Simulation summary

According to hybrid DFT (HSE06), the (100) surface of In3AsSSe2 (Pmn21) (10.3 Å film) has an EA of 4.19 eV.
At the DFT (PBEsol) level, the (100) face of PbCdSnTe3 (lead cadmium tin telluride) (Imm2) (slab thickness = 8.8 Å) shows an EA of 4.45 eV.
At the r2SCAN+D3(BJ)-ATM level, a sheet of Sn2PtS6 (C2/m) (2 layers) shows an EA of 4.88 eV.
According to DFT (r2SCAN), the (110) surface of chalcopyrite CuBSe2 (I-42d) (9.3 Å film) has an EA of 3.92 eV.
According to DFT (PBEsol), the (11-20) face of CsPbTlCl6 (cesium lead thallium chloride) (P312) (slab thickness = 10.8 Å) has an EA of 4.83 eV.
At the DFT (LDA) level, the scheelite-type zirconium orthogermanate(101) surface (slab thickness = 13.3 Å) shows an EA of 2.92 eV.
According to hybrid DFT (HSE06), the (001) surface of CsI4 (P21/c) (20.4 Å film) has an EA of 3.36 eV.
At the DFT (PBEsol) level, the (110) surface of In2AsSb (Pmc21) (15.4 Å film) shows an EA of 4.28 eV.
At the HSE06+D3 level, an isolated sheet of InSb5Se4Te5 (Cm) (thickness 1 layer) (remark: doubtful) shows an EA of 4.27 eV.
According to HISS, the CdK2GeO4(100) surface (I-4) (slab thickness = 14.7 Å) has an EA of 2.79 eV.
At the rVV10 level, an isolated sheet of InGa2Te3 (indium gallium telluride) (Cm) (2 monolayers) shows an EA of 4.21 eV.
At the HSE06@PBE level, a (001) film of CsAgCl2 (about 11 Å thick, with Au for the outermost Ag) shows an EA of 3.18 eV.
According to DFT (r2SCAN), the (010) face of ScWN3 (scandium tungsten nitride) (P21/m) (slab thickness = 5.2 Å) has an EA of 2.98 eV.
According to DFT (r2SCAN), the CdCu2SiS3Se(010) surface (Cm) (slab thickness = 7.7 Å) has an EA of 3.98 eV.
At the r2SCAN+rVV10 level, a sheet of Mg2SeI2 (R-3m) (1 layer) shows an EA of 3.23 eV.
According to DFT (LDA), the CuBO2(110) surface (I-42d) (slab thickness = 6.1 Å) has an EA of 3.89 eV.
At the DFT (r2SCAN) level, the Zn4SSe2Te(11-20) surface (R3m) (slab thickness = 4.0 Å) shows an EA of 2.98 eV.
According to MVS, an isolated sheet of TaMoReSe6 (tantalum molybdenum rhenium selenide) has an EA of 4.55 eV.
According to hybrid DFT (HSE06), the (100) face of CsRbCaCl4 (cesium rubidium calcium chloride) (I4mm) (slab thickness = 5.3 Å) has an EA of 1.16 eV.
According to vdW-DF3-opt2, the (010) surface of HgZn2Te3 (Imm2) (13.2 Å film) has an EA of 4.29 eV.
According to HISS, the fluorite neptunium(IV) oxide(110) surface (slab thickness = 9.4 Å) has an EA of 1.18 eV.
At the DFT (PBEsol) level, a (010) film of TiSiO4 (about 9 Å thick (on the ordered crystal's own axes)) shows an EA of 5.49 eV.
According to LDA+U, a chromium-on-platinum substitution in a sheet of MnPt3O8 (manganese platinum oxide) (1 in every 9 substituted) has an EA of 7.34 eV.
According to HLE17, the (100) face of MgCdS2 (magnesium cadmium sulfide) (P-4m2) (slab thickness = 18.3 Å) has an EA of 4.51 eV.
At the HSEsol level, a sheet of CaZnAsCl (R-3m) (1 layer) shows an EA of 3.54 eV.
At the PBEsol+D3 level, the Ga2In3P4Sb(11-20) surface (R3m) (slab thickness = 6.2 Å) shows an EA of 4.62 eV.
According to HISS, the GaCdNO(100) surface (Pca21) (slab thickness = 11.6 Å) has an EA of 3.93 eV.
According to vdW-DF, the (110) surface of CsBaIrH6 (F-43m) (11.7 Å film) has an EA of 1.05 eV.
According to DFT (PBEsol), a (100) thin film of CsAgBr2 (cesium silver bromide) (thickness ~10 Å, Li replacing the outermost Ag atoms) has an EA of 2.54 eV.
At the DFT (PBEsol) level, the (111) face of Rb2ReI6 (rubidium rhenium iodide) (Fm-3m) (slab thickness = 19.4 Å) (remark: not the ground state) shows an EA of 4.60 eV.
According to DFT (PBEsol), the (10-10) face of ZnTe (zinc telluride) (P63mc) (slab thickness = 7.4 Å) has an EA of 3.73 eV. As measured, ZnTe (zincblende, F-43m) has an electron affinity of 3.53 eV.
At the DFT (PBEsol) level, a bismuth-on-sulfur substitution in a sheet of SnSSe (1 in every 12 substituted) (remark: doubtful) shows an EA of 5.58 eV.